trigonal AgAlS2 (silver aluminum sulfide) (space group P3m1), Sn on the Al site, 1-in-9 replacement by r2SCAN meta-GGA => unit cell dimension a 3.562 Å, unit-cell edge length c 6.842 Å, average distance from the dopant site to its 6 nearest neighbors 2.630 Å, change in cell volume per atom 2.449 %
TaRuFeAl (space group F-43m), neutral Fe vacancy, 32-atom cell, from the pure elements by r2SCAN+rVV10 => E_form 2.1 eV
monoclinic C7Ge5HfSi (space group Cm) by PET-OMAD-S (machine-learned potential) => B0 174 GPa
Ta3Mo5 (space group I4mm), neutral Mo vacancy (site 4 of 4), 32-atom cell, Mo-rich by HSE06 hybrid DFT (remark: doubtful: it includes the strain energy of another functional's geometry) => E_form 4.6 eV